* gaseous Sc(NHMe)3, name: tris(methylamido)scandium: ωB97X-D3(BJ) r(Sc-N) (center to ligand) 1.999 Å, smallest nitrogen–scandium–nitrogen angle 119 degrees, widest angle at scandium between two Sc–N bonds 123 degrees